clean Ru(0001) surface, reaction [C6H17N2Si]* + Ru(EtCp)2 → EtCp* + [C6H17N2Si]Ru(EtCp)* (Ru(EtCp)2 = bis(ethylcyclopentadienyl)ruthenium) at a full inhibitor layer of bis(dimethylamino)dimethylsilane (bound by SiMe2(NMe2)2 → SiC6H17N2* + ½ H2; 1.9 per nm²), A = 1.57 nm², P = 10 Pa by transition-state theory on r2SCAN+rVV10 (remark: not checked against measurements; a structure isn't fully relaxed; from a constrained structure, not a true saddle; with estimated vibrations) -> log10 of the attempt frequency for reaction from the adsorbed state in s⁻¹ at 250 °C 12.8, decadic logarithm of the rate coefficient in s⁻¹ for reaction out of the adsorbed state at 250 °C -28.2